Task: estimate the r2SCAN ΔSCF with a full core hole result for the H2N–Si–O–Si–Cl surface dimer.
Answer: O 1s BE shift -0.87 eV, Si 2p chemical shift for the left atom 1.18 eV and Si 2p core-level shift of the right atom 1.75 eV

Q: What does VASP (PBE, initial state) give for H3CO–Si–O–Si(O)(O)–F dimers at +1% strain?
A: The O 1s BE shift is -0.31 eV and the Si 2p core-level shift of the right atom is 1.92 eV.

Task: estimate the Quantum ESPRESSO (PBE, equivalent core) result for the Si(O)(O)–O–Si dimer capped with F (left) and SH (right) at a strain of −1.5%.
Answer: O 1s BE shift 0.00 eV and Si 2p core-level shift of the right atom 1.59 eV

Task: estimate the r2SCAN ΔSCF with a full core hole result for the Si–O–Si(NH) dimer terminated by HS on the left and NH2 on the right.
Answer: O 1s BE shift -0.63 eV and Si 2p chemical shift for the left atom 1.61 eV

Q: What does r2SCAN ΔSCF with a full core hole give for the Br–Si–O–Si(O)–H dimer structure?
A: The O 1s BE shift is -0.61 eV and the Si 2p chemical shift for the left atom is 1.67 eV.

Q: What does r2SCAN ΔSCF with a full core hole give for the H3CO–Si–Si(NH)–F surface dimer?
A: The O 1s BE shift is -0.41 eV and the Si 2p core-level shift of the right atom is 1.26 eV.

Q: What does VASP (PBE, initial state) give for H–Si–Si(O)–OH dimers at +0.5% strain?
A: The O 1s BE shift is -0.34 eV and the Si 2p core-level shift of the right atom is 0.56 eV.

Task: estimate the r2SCAN ΔSCF with a full core hole result for the F–Si–(μ-O)–Si(CH2)(O)–F dimer configuration with +2% applied strain.
Answer: O 1s BE shift -0.20 eV and Si 2p core-level shift of the right atom 2.92 eV

Task: estimate the VASP (PBE, half hole) result for H–Si–O–Si(CH2)(O)–F dimers.
Answer: O 1s BE shift -0.41 eV and Si 2p core-level shift of the right atom 3.18 eV

Q: What does Quantum ESPRESSO (PBE, equivalent core) give for H3CO–Si(NH)–O–Si(NH)–CN dimers at +1.5% strain?
A: The O 1s BE shift is 0.19 eV.

Task: estimate the VASP (PBE, half hole) result for H2N–Si–O–Si(O)–F dimers at +0.5% strain.
Answer: O 1s BE shift -0.77 eV and Si 2p core-level shift of the right atom 2.25 eV

Task: estimate the Quantum ESPRESSO (PBE, equivalent core) result for the H2P–Si–S–Si–OH surface dimer.
Answer: O 1s BE shift -0.37 eV, Si 2p chemical shift for the left atom 0.63 eV and Si 2p core-level shift of the right atom 1.18 eV